First-principles data

With DFT-r2SCAN, we obtain for an isolated 3.15 nm thick (100) slab of OsAl [Pm3̄m, cubic] (conduction along [011] at 300 K, 21 layers of atoms, each face ending in aluminum) (remark: not checked against measurements) a Sharvin conductance per unit width with E_F shifted by -0.2 eV of 51.6 G₀/nm, a Sharvin conductance per unit width with E_F shifted by -0.1 eV of 49.4 G₀/nm, a Sharvin conductance per unit width with E_F shifted by +0.1 eV of 43.7 G₀/nm and a Sharvin conductance per unit width with E_F shifted by +0.2 eV of 38.3 G₀/nm.

Calculations on a vacancy of Ge in α-quartz GeO2 [P3121] (net spin 1 μB at charge -3 and 0 μB at charge -4) with DFT-HSE06 (remark: one charge is never the lowest (negative U); an unsure charge correction; the carrier changes its orbital on the way; one vibration describes it poorly; from an extrapolated curve; such barriers missed their lab check, and real ones can be far lower) yield a Marcus barrier for electron capture in charge state -3 of 0.04 eV, a classical activation energy for hole capture at charge -4, from the CC diagram of 1.39 eV and an E_b (Marcus), hole capture, q = -4 of 0.69 eV.

Calculations on Al(CH3)2Cp(ads) → Al(CH3)Cp(ads) + CH₃(ads) on RuAl(110) with mixed Al/Ru termination with harmonic transition-state theory on r2SCAN+rVV10//rev-vdW-DF2 (remark: the same calculation in rev-vdW-DF2 missed its lab check on barriers; no saddle was found on the path; the slab's lower magnetic state isn't used) yield a log10 γ at 300 °C, γ = reaction probability per gas-surface collision of 0.0.

With DFT-HSE06, we obtain for a Si dopant on an In site in ordered In₀.₂₅Al₀.₇₅As [P4̄3m, cubic] (alloy with ordered site occupancies) (remark: a charge may not be stable; this method missed its lab check) a transition level ε(+/−) measured from the VBM of 2.04 eV and a transition level ε(+/−) measured down from the CBM of 0.11 eV.

With DFT-HSE06, we obtain for a Fe dopant on a Ti site in rutile titania (charge -1, spin 5/2, about D2h symmetry, nucleus: O with 2 Ti at 1.90 to 1.92 Å and 1 Fe at 2.00 Å, 2.0 Å from the atom with the most spin, mean of 4 alike) a p-orbital spin population in the atom's PAW sphere of 0.084 electrons.

Calculations on a single B adatom on Ti(0001) with DFT-PBEsol (remark: the adatom is metastable, as it's lower once it enters or rearranges the surface; the program warned about an electronic state) yield a minimum adatom–Ti distance in the ground-state adsorption geometry of 2.10 angstrom, a vertical adatom height in the most favourable adsorption site, referenced to the clean surface's outermost atom of 0.95 angstrom and a Hirshfeld spin moment (absolute value) of the adsorbed atom at its global-minimum adsorption site of 0.00 μ_B.

With DFT (LDA), we obtain for oxygen-deficient m-HfO₂, S.G. P21/c, 3.12% of the oxygen sublattice vacant without charge compensation (sharing the in-plane lattice of the polar phase's (001) film at +2% biaxial strain, in the orientation where its own energy is lowest, Hf₃₂O₆₂ computational cell) (remark: not checked against measurements) a ΔE vs. polar Pca21 film of -72.3 meV per formula unit.

With RPBE, we obtain for Ge diffusion in bulk hcp Ru (remark: the same calculation in r2SCAN missed its lab check) an energy of substitutional Ge relative to the lowest-energy Ge configuration there of 0.00 eV and an energy of the Ge–vacancy pair on the Ru lattice sites above the Ge ground-state configuration there of 2.25 eV.

With r2SCAN+rVV10, we obtain for the reaction OH(surface) + HBr(g) → Br(surface) + H2O(g) on hydroxylated MgO(111) surface (13.1 bridging OH per nm²) after substitution of 9.8 OH per nm² with Br (0.92 nm^2 surface supercell) (remark: not checked against measurements; a rebuilt layer, which a real surface needn't reach) an average reaction energy from zero to this coverage of 0.39 eV and an incremental reaction energy, averaged from 6.6 per nm² up to this coverage of 0.56 eV.

With DFT-r2SCAN, we obtain for the recoil ejection of F from the surface of pristine Mo(100) after an uptake of 7.6 F atoms nm⁻² (0.79 nm² slab at 0 K, F launched along the outward normal from 0.01 Å below the top atom, 2 bonds to substrate Mo) (remark: this method missed its lab check on differences between elements' cohesive energies) an energy cost of removing a neutral fluorine atom with all atomic positions fixed of 5.59 eV.

With DFT-PBEsol, we obtain for polar o-HfO₂ co-doped on the cation sublattice with Al (6.25%) and Nb (6.25%) ((001) layer under equibiaxial strain of -2%, one Hf₂₈Al₂Nb₂O₆₄ special quasi-random cell, domain-wall-free polarization reversal through the tetragonal phase) (remark: the same calculation in r2SCAN+rVV10 missed its lab check; the tetragonal structure is distorted; real films switch at far lower fields) an intrinsic coercive field from max. dE/dP along the path, forward switching of 15.4 MV/cm and a theoretical intrinsic coercivity from the steepest slope of the polarization-reversal path, backward of 20.1 MV/cm.

With HISS + one-dimensional multiphonon theory with HSE06 coupling, we obtain for Re on Cd's site in zinc-blende CdTe [F-43m] (net spin 1 μB at charge +2 and 0 μB at charge +1) (remark: other routes probably dominate; such values missed their lab check badly, and real capture can be far faster) a direct multiphonon hole capture cross-section at 300 K, charge state +1 of 9.6e-22 cm².

With DFT-HSE06, we obtain for arsenic on the aluminum site near the interface of Al₂O₃ on cation-terminated In₀.₅Ga₀.₅As(001) (2.1 Å into the amorphous Al2O3 from interface 1, the upper cation-terminated (001) face of In0.5Ga0.5As against Al2O3, at a site bonded to 6 O) (remark: one site in one model; one charge is only metastable; includes a wider rearrangement of the stack; not converged with the cell's size; this method missed its lab check; includes rebonding) an ε_vert(+1→0) − E_VBM(In₀.₅Ga₀.₅As) of 1.05 eV, an energy gained by relaxing the defect in charge state 0 from the geometry of charge state +1 of 2.00 eV and a mass-weighted displacement ΔQ between charge states +1 and 0 of 16.7 amu^½ Å.

Calculations on a single Mo adatom at a B step (with a triangular microfacet) of Pd(111) with r2SCAN+rVV10 (remark: this method missed its lab check on metal adatoms; the adatom is metastable, as it's lower once it enters or rearranges the surface; functionals disagree on its spin; the slab's magnetism may be an artefact) yield an adatom binding energy at the foot of the step, relative to the free atom (negative if bound) of -4.775 eV.

Calculations on a Si atom (bonded to 4 O at 1.61 to 1.65 Å; 2.6 Å from the defect's centre; 1.2 Å into the amorphous SiO2 from the interface) at an O vacancy (charge +2; 0.6 Å into the amorphous SiO2 from the interface) in a stack of HfO₂ (monoclinic, (001) orientation) on SiO₂ (amorphous) with PBEsol ΔSCF on HSE06 geometries (remark: atoms' shifts narrowly missed their lab check; one small model of the interface; the frozen core made Si's shifts 12% too large in test molecules) yield a Si 2p core-level shift with respect to the mean binding energy in the interior of a-SiO₂ without the defect of 0.27 eV, an initial-state component of the Si 2p binding-energy shift, referenced to the average peak position inside the pristine a-SiO₂ of 0.76 eV and a final-state contribution to the Si 2p core-level shift relative to the mean line inside defect-free amorphous SiO₂ of -0.49 eV.

With HSE06 ΔSCF on r2SCAN+rVV10 geometries, we obtain for a C atom (in C2H3O2; bonded to 2 O and C) of reacted acetic acid (split into C2H3O2 (on Si) and H (on N)) on F- and NH-terminated amorphous Si₃N₄ (4.3 and 4.3 per nm², respectively) (coverage = 0.86/nm2) (remark: not checked against measurements; one small patch, and a learned potential made the glass; the surface is metastable, as it has a lower form; other products may be lower; less sure, as electrons probably drifted into a level that the hole pulls down) a C 1s binding energy shift relative to C bonded to 2 O and C in gas-phase AcOH of -1.17 eV.

With DFT-r2SCAN, we obtain for a Ga atom (neighbours O at 1.79, 1.83, 1.89 and 1.94 Å; nearest metal Zn at 2.89 Å; 6.19 Å from the defect) at an O vacancy holding one H (charge 0; as H on metal; the missing O was bonded to 1 Ga and 2 Zn; nearest metals Ga at 1.7 Å, Zn at 2.8 Å, Zn at 2.8 Å, In at 3.0 Å and In at 3.6 Å) in InGaZnO₄ (amorphous, low density, 4.75 g/cm³) (remark: not checked against measurements; a learned potential made the glass; this method's Ga and In couplings were 30 to 70% too small in two measured radicals; the isotropic part lacks core polarization; this form is never the stable one in HSE06) an isotropic hyperfine parameter for ⁶⁹Ga of 92.8 MHz, a principal ⁶⁹Ga hyperfine coupling constant of smallest magnitude of 89.6 MHz, an intermediate-magnitude principal value of the ⁶⁹Ga hyperfine tensor of 90.4 MHz and a largest-magnitude principal value of the ⁶⁹Ga hyperfine tensor of 98.5 MHz.

With ωB97M-V//ωB97X-D3(BJ), we obtain for the gas-phase ligand exchange SiH2I2 + SiCl(CH3)3 → SiHClI2 + SiH(CH3)3 a κ_Eck at 100 °C for the highest-lying TS of 1, a κ_Eck at 200 °C for the highest-lying TS of 1, a κ_Eck at 300 °C for the highest-lying TS of 1 and a κ_Eck at 400 °C for the highest-lying TS of 1.

Calculations on ZrCp(NMe2)3 adsorbed on hydroxylated monoclinic ZrO2(-111), with 4.5 bridging OH per nm² (associative (non-dissociative) adsorption at 0.75 nm⁻²) with ωB97M-V//r2SCAN+rVV10 (remark: not checked against measurements; partly dissociated, with a bond stretched by over 18%; a bond of the surface opens) yield an E_ad (negative values indicate attraction to the surface) of -2.02 eV.

Calculations on an isolated 1.66 nm thick (101) slab of iridium monosilicide [Pnma, orthorhombic] (24 atomic planes, both surfaces ending in Ir 0.21 Å above the adjacent Si plane as cut) with DFT-r2SCAN (remark: this method missed its lab check on elements' work functions; magnetic here, unlike the bulk, perhaps spuriously) yield an electron work function of 4.64 eV.

Calculations on the aqueous cleavage of the Zn-O bond of Zn(OH)(H2O)2-OIn(OH)2(H2O) (a cluster model of an oxide of In, Ga, Zn or Sn, such as IGZO or ITO) by acid hydrolysis with H3O⁺ (reactants plus 3 explicit H2O, etchant conc. 1 M, hydrolysis route) with r2SCAN-D4/SMD//B3LYP-D4 (remark: this method missed its lab check; the change with temperature is unreliable; the metal has fewer neighbors than in many solids, so may react far more easily than its film; the metal may hold too few waters; ωB97M-V's barriers on metals are below measured ones; forms with a further bridge, which can be much lower, were left out) yield a log10 of the Eyring rate constant per bond (s⁻¹) at 80 °C and 1 M etchant of 9.5 and a log10 of the Eyring rate constant per bond (s⁻¹) at 160 °C and 1 M etchant of 10.0.

Calculations on monoclinic (P21/c) Hf0.5Zr0.5O2 with La on 6.25% of the cation sites and Ta on 6.25% of the cation sites (clamped to the polar phase's (001) plane at -2% biaxial strain, in its own lowest orientation, one quasi-random Hf14Zr14La2Ta2O64 cell) with r2SCAN+rVV10 yield an average bond length of Hf of 2.108 angstrom.

Calculations on the gas-phase dissociative electron attachment e⁻ + BH(tBu)2 → B(tBu)2⁻ + H with B2GP-PLYP-D3(BJ)//ωB97X-D3(BJ) (remark: not checked against measurements; a ground state's spin is unsure) yield a thermochemical threshold E_th(0 K) of 4.34 eV.

With DFT-r2SCAN, we obtain for Si vacancy (v_Si) diffusion in titanium disilicide [Cmcm, orthorhombic] (self diffusion, axis setting a<c<b, μ limits from the pure elements or spontaneous vacancy formation, excluding competing compounds) (remark: this method missed its lab check; diffusion in real samples may be far faster) an activation energy for diffusion including vacancy formation in the titanium-rich limit of 0.95 eV and an activation energy for diffusion including vacancy formation in the silicon-rich limit of 1.65 eV.